Simulation summary

Task: estimate the scattering in proportion to the density of states in r2SCAN result for iron diboride (No. 62) (temperature: 900, doping: 20).
Answer: n-type Seebeck coefficient S (n = 10²⁰ cm⁻³, T = 900 K, scattering rate ∝ DOS) -325 μV K⁻¹ and Seebeck coefficient at 900 K and a hole concentration of 10²⁰ cm⁻³ (scattering rate proportional to the DOS) 253 μV K⁻¹